DFT-r2SCAN predicts that Ba2ZrTiO6 (Fm-3m) (remark: doubtful: it includes the strain energy of another functional's geometry) has a structural energy difference relative to the P4/mmm form of -11.80 meV per atom.